Simulation summary

compound, symmetry, case, theory, remark, result
Si(100)-(2×1):H with one H per dimer Si atom, -, "recoil ejection of SiH from the surface, kick 50° from the outward normal at a random open azimuth to the group SiH as a whole, which has 3 Si-Si bonds to the surface and whose Si lies 1.39 Å below the highest atom, 1.18 nm² cell at 0 K, one trajectory after a recoil of 10.14 eV, the departing fragment being the kicked atoms with any ligands that hung on them, less any that have broken away", r²SCAN molecular dynamics, -, elevation gain of the departing fragment at 155.13 fs 3.50 Å; elevation gain of the departing fragment at 259.48 fs 4.00 Å
Ti(0001)-supported Re6 cluster, -, "lowest-lying isomer found, unreacted with the support", PBEsol, "the same calculation in r2SCAN+rVV10 missed its lab check; includes a change of the slab's own moment; a larger cell may hold a lower, longer shape; the program warned about an electronic state; the slab's magnetism may be an artefact", cluster binding energy per atom vs. separated adatoms on the surface (positive = bound) 0.43 eV; ΔE for detaching one adatom to infinite separation on the surface 0.62 eV
amorphous Ga-Zn oxide (Ga:Zn = 2:1), -, "O atom (bonded to 2 Ga and 1 Zn; 3.67 Å from the defect) at an O vacancy holding two H (charge +2; as one H on metal and a hydroxyl; the missing O was bonded to 2 Ga and 1 Zn; nearest metals Ga at 1.8 Å, Ga at 1.9 Å, Zn at 3.2 Å, Ga at 3.4 Å and Ga at 3.5 Å)", HSE06 on r²SCAN geometries, such values missed their lab check; a learned potential made the glass, ¹⁷O quadrupole coupling C_Q (eQV_zz/h) 5.53 MHz
C, #227, "Pt_{C}, charge -2, spin 1, about C3v symmetry, nucleus: Pt with 7 C at 1.89 to 2.52 Å, part of the defect and with the most spin", r²SCAN on HSE06 geometries, "transition-metal guests' couplings missed their lab check; the ground state is unsure; the orbital term is left out, and may be large; in a test radical the isotropic part was over 25% off the all-electron value", ¹⁹⁵Pt dipolar hyperfine constant A_dip (A∥ = A_iso + 2A_dip) -213 MHz
bare GaSb(110), -, "etch step (*Sb)2(*SbH)GaCl → the surface without it + GaCl(g) (GaCl leaving; once the site has reacted with 1 HCl), 1.58 nm² cell", RPBE//r²SCAN+rVV10, not checked against measurements; it's only for a move to another site, reaction energy with the products still adsorbed 0.54 eV
gaseous WCl5(OtBu), -, name: (tert-butoxo)pentachlorotungsten, binary-encounter-Bethe (BEB) theory on G0W0 levels//ωB97X-D3(BJ), not checked against measurements, total ionization cross section at an incident electron energy of 12 eV 0.880 Å²; total ionization cross section at an incident electron energy of 15 eV 4.79 Å²; total ionization cross section at an incident electron energy of 20 eV 13.2 Å²; total ionization cross section at an incident electron energy of 30 eV 24.5 Å²; total ionization cross section at an incident electron energy of 50 eV 33.5 Å²; total ionization cross section at an incident electron energy of 70 eV 35.2 Å²
alpha-Al2O3, -, "V_{O}–Hf_{Al} pair, charge 0, spin 1/2, about C1 symmetry, nucleus: O with 3 Al at 1.83 to 1.96 Å and 1 Hf at 2.14 Å, 2.14 Å from the atom with the most spin", HSE06, -, PAW-sphere p spin population of the atom 0.019 electrons
the reaction CH3CH2OH* → CH2CH2OH* + H* on Mo(110) precovered with 1.8 CH2CHCHCH2 per nm², -, 1.12 nm² cell, optB88-vdW//rev-vdW-DF2, not checked against measurements; the layer has a lower arrangement that the search missed, ΔEr (each adsorbed species calculated separately) -0.40 eV